an O vacancy near the interface of nitrided SiO2 on Si(001), 4.0 Å into the amorphous SiO2 from interface 1, at a site bonded to 2 Si; HSE06 (remark: one site in one model; a metastable level; this method missed its lab check); thermodynamic charge-state transition energy (+2/+1) from the top of the silicon valence band: 0.20 eV; EC − Et (+2/+1, Si): 0.92 eV; (+2/+1) charge transition level above the VBM of amorphous SiO2: 4.00 eV; energy from the +2/+1 transition level up to the amorphous SiO2 CBM: 3.47 eV